MgLa2Pd3As4 [P-4m2], Ca substituting for Mg, 1 in 4
functional: DFT-HSE06
remark: doubtful: it includes the strain energy of another functional's geometry
substitution energy E_sub: -0.2 eV

monoclinic MgV4O8 [Pm, #6]
functional: DFT-r2SCAN
density of states within about 0.4 eV of the Fermi energy: 0.415 states/eV per atom
near-EF spin polarization: 100 %
highest spin moment of any atom: 1.393 μB

tetragonal Ba2ThS6 (100) [P42/nmc, #137], 5.5 Å film
functional: HISS
VBM depth below vacuum: 5.5 eV

tetragonal Mg3Cd3Zn2S8 [P-4, #81], lithium-on-magnesium substitution (Li(Mg)) (site 1 of 2), 1 in 6
functional: DFT-r2SCAN
cell length a: 5.626 Å
cell parameter along the c axis: 11.45 Å
mean dopant-site bond length (CN = 4): 2.424 Å
ΔV/V (per-atom volumes): -0.682 %

double perovskite LiLa2MoO6
functional: DFT-PBEsol
highest spin moment of any atom: 0.511 μB

La5ScZn4, (110) film, about 8 Å thick
functional: DFT-HSE06
calculated Eg: 0.0 eV

pašavaite (Pd3Pb2Te2), neutral interstitial boron (B(i)), 28-atom cell, from the pure elements
functional: DFT-r2SCAN
formation energy E_f: 1.8 eV

tetragonal SrPdTe [I41md, #109]
functional: DFT-HSE06
CBM effective mass: 0.76 mₑ